DFT results

[r2SCAN] lithium yttrium sulfide (LiYS2) (space group I41/amd, no. 141), -0.8% biaxial strain in the (001) plane: lowest optical phonon at the zone centre (negative if imaginary) = 96.89 cm⁻¹, mean electronic relative permittivity = 5.454, long-wavelength refractive index (mean over directions) = 2.335, birefringence (extraordinary less ordinary index) = -0.055